Calculated properties

With DFT (r2SCAN), we obtain for a nearest-neighbor F_i–Mg_Si pair in 4H-SiC (Si_k site, net magnetic moment 2 μB when the charge is +1 and 1 μB when it is 0) (remark: the spin is unsure; such energies were too low in their lab check) an Eem for electron capture at q = +1 (vertical, if radiative) of 2.08 eV and a vertical hole photoionization energy of the defect in charge state +1 of 0.53 eV.

With HISS, we obtain for a B_i center in C in Fd-3m, No. 227 (total spin moment of 1 μB in the 0 charge state and 0 μB in the -1 charge state) (remark: the same atoms are lower as another defect; may be a broken-symmetry spin state; it has rearranged away from the named sites; such values missed their lab check) an Eem for electron capture at q = 0 (vertical, if radiative) of 2.14 eV, a vertical photoionization energy for electron emission from charge state -1 of 3.10 eV, an Eem^vert (h⁺ capture, initial q = -1) of 2.92 eV and a vertical hole photoionization energy of the defect in charge state 0 of 3.88 eV.

With DFT (r2SCAN), we obtain for a nearest-neighbor v_O–C_Si pair in alpha-quartz SiO2 (μ_tot(q = +1) = 1 μB, μ_tot(q = 0) = 0 μB, q = +1 in a metastable atomic configuration) (remark: one charge is never the lowest (negative U); such energies were too low in their lab check) an Eem for electron capture at q = +1 (vertical, if radiative) of 1.23 eV and a vertical hole photoionization energy of the defect in charge state +1 of 5.38 eV.

Calculations on a Ta_Al center in sapphire (Al2O3) (total spin moment of 2 μB in the 0 charge state and 3 μB in the -1 charge state) with DD-r²SCAN (remark: such values missed their lab check) yield an Eem for electron capture at q = 0 (vertical, if radiative) of 1.23 eV, a vertical photoionization energy for electron emission from charge state -1 of 3.49 eV, an Eem^vert (h⁺ capture, initial q = -1) of 6.66 eV and a vertical hole photoionization energy of the defect in charge state 0 of 8.92 eV.

Calculations on a Cr_Al center in AlN (total spin moment of 1 μB in the +2 charge state and 2 μB in the +1 charge state) with DD-r²SCAN (remark: such values missed their lab check) yield an Eem for electron capture at q = +2 (vertical, if radiative) of 5.52 eV and a vertical hole photoionization energy of the defect in charge state +2 of 1.12 eV.

Calculations on N on O's site next to N on O's site in monoclinic HfO2 in P21/c (on the O site with 3 Hf neighbours at a mean 2.08 Å and the O site with 3 Hf neighbours at a mean 2.08 Å, net spin 1 μB at charge +1 and 0 μB at charge 0) with hybrid DFT (HSE06) (remark: it has rearranged away from the named sites; one charge is never the lowest (negative U); such energies were too low in their lab check) yield an Eem for electron capture at q = +1 (vertical, if radiative) of 1.56 eV and a vertical photoionization energy for electron emission from charge state 0 of 4.31 eV.

With HISS, we obtain for a Ta_i center in GaN (total spin moment of 0 μB in the +3 charge state and 1 μB in the +2 charge state) (remark: the same atoms are lower as another defect; such values missed their lab check) an Eem for electron capture at q = +3 (vertical, if radiative) of 0.85 eV, a vertical photoionization energy for electron emission from charge state +2 of 2.25 eV, an Eem^vert (h⁺ capture, initial q = +2) of 1.81 eV and a vertical hole photoionization energy of the defect in charge state +3 of 3.21 eV.

With HISS, we obtain for a Bi_La center in A-La2O3 (total spin moment of 1 μB in the +1 charge state and 0 μB in the 0 charge state) (remark: one charge is never the lowest (negative U); such values missed their lab check) an Eem for electron capture at q = +1 (vertical, if radiative) of 3.52 eV and a vertical photoionization energy for electron emission from charge state 0 of 5.56 eV.